DFT results

AgCsS$_3$Te [P2$_1$/c], substitutional cadmium impurity at the silver site, 1 in 4 by DFT-LDA (remark: doubtful: it includes the strain energy of another functional's geometry) -> substitution energy -0.29 eV
Tl2HfSe3 [P21/m], sheet, 2 layers by optB88-vdW -> calculated band gap 0.69 eV
ordered Cd$_{0.6}$Zn$_{0.4}$S, thin (100)-oriented layer, about 8 Å thick ({110} on the underlying cubic axes), with Te for the outermost S by GGA-PBEsol -> electron affinity 3.69 eV
Ir$_2$PdSn$_4$(10$\bar{1}$1) slab [R$\bar{3}$m], 10.8 Å film by vdW-DF -> calculated band gap 0.00 eV